amorphous InGaZnO4 generated with a cooling rate of 3 K/ps, Ga atom (bonded to 4 O; 2.96 Å from the defect) at interstitial H (charge -1; as H on metal; nearest metals Zn at 1.5 Å, Ga at 2.5 Å, Ga at 2.7 Å, In at 2.9 Å and Ga at 3.0 Å) by LAK on r²SCAN geometries (remark: such values missed their lab check; a learned potential made the glass; usually not the lowest form at this charge; includes a lasting rearrangement of the glass) => ⁷¹Ga QCC (C_Q) -13.0 MHz